Simulation summary

| Formula | Space group | Case | Functional | Result |
|---|---|---|---|---|
| RuPSe | P21/c | - | r2SCAN | enthalpy of formation -0.54 eV atom⁻¹ |
| CrNb3C4 | Pm-3m | - | PBEsol | density of electronic states g(E) within roughly 0.2 eV on either side of the Fermi level 0.363 states/eV per atom; spin polarization ratio near the Fermi energy 4.49 %; largest local magnetic moment (spin contribution) 1.906 Bohr magnetons |
| Ti4O | Pm-3m | on the lattice of Zr4O | HSE06 | calculated electronic band gap 0.00 eV |
| Al2PAs | I-42d | - | PET-OMat-S+D3(BJ) (machine-learned potential) | G_VRH 42.89 GPa; Young's modulus E in the Hill approximation 109.4 GPa; C11 119.0 GPa; C12 61.66 GPa; C13 62.23 GPa; C33 119.1 GPa |
| Zn2CsBO3Cl2 | R32 | (0001) plane strained biaxially by -1.5%, remaining dimensions unchanged | HSE06 | softest optical mode frequency at q = 0 (negative if unstable) 33.74 cm⁻¹ |
| CuTa5 | P2/m | - | PBEsol | density of electronic states g(E) within roughly 0.4 eV on either side of the Fermi level 0.767 states/eV per atom |
| Zn2SiO4 | Cmmm | - | optB88-vdW | m_h* (harmonic average over directions) 2.086 m_e |
| Au3CuTa4Zr4 | I4mm | - | PBEsol | mean atomic volume 18.3 Å^3/atom |
| TiZrHfSe6 | P312 | under 1.5 GPa pressure | rVV10 | softest optical mode frequency at q = 0 (negative if unstable) 60.37 cm⁻¹ |
| Sr2HFCl2 | P-4m2 | - | PBEsol | calculated electronic band gap 4.16 eV |
| MgNa2H4 | I4/mmm | - | WC | mean atomic volume 12.2 Å^3/atom |
| Rh2Pd | I4/mmm | - | PET-OMat-S (machine-learned potential) | G_VRH 98.40 GPa; Young's modulus E in the Hill approximation 255.4 GPa; C11 357.1 GPa; C12 118.9 GPa; C13 163.2 GPa; C33 289.8 GPa |